AlN, N vacancy defect next to a H interstitial defect (Vac_N–H_i), charge -1, spin 1/2, about C1 symmetry, nucleus: Al with 1 H at 1.65 Å and 3 N at 1.94 to 1.96 Å, 3.08 Å from the atom with the most spin, mean of 2 alike | HSE06 hybrid DFT (remark: the isotropic part lacks core polarization) | isotropic component of the aluminum-27 hyperfine interaction: 97.1 MHz | ²⁷Al dipolar hyperfine coupling b (A∥ = a_iso + 2b): 9.65 MHz
sapphire (Al2O3), C dopant on an Al site (C_Al), charge +2, spin 1/2, about C1 symmetry, nucleus: Al with 6 O at 1.86 to 2.02 Å, 2.02 Å from the atom with the most spin | HSE06 hybrid DFT (remark: the isotropic part lacks core polarization) | isotropic component of the aluminum-27 hyperfine interaction: -10.7 MHz | ²⁷Al dipolar hyperfine coupling b (A∥ = a_iso + 2b): 0.92 MHz